Calculated properties

- Ti2Sn3O10 (space group Pca21), (150) surface: DFT-r2SCAN E_surf 1.4 J m-2
- pyrochlore Pb2Ta2O7, (331) surface: DFT-r2SCAN E_surf 1.0 J m-2
- LiBO2 (space group Cmc21, No. 36), (110) surface: DFT-r2SCAN E_surf 0.3 J m-2
- Cs4Te3S3 (space group P1, No. 1), (-111) surface: r²SCAN+rVV10 E_surf 0.3 J m-2